When AlB2AsPSb (space group Cm) is calculated with DFT (PBEsol), the polycrystalline shear modulus in the Voigt-Reuss-Hill approximation is 70.37 GPa, the Young's modulus (Voigt–Reuss–Hill average) is 171.3 GPa, the highest Γ-point phonon frequency of the simulation cell is 687.9 cm^-1, the AlB2P2Sb–AlB2As2Sb mixing energy (P3m1 endmembers as reference) is 0.543 meV per atom, the ν (Hill average) is 0.217 and the theoretical Vickers hardness (H_v, empirical model) is 10.62 GPa.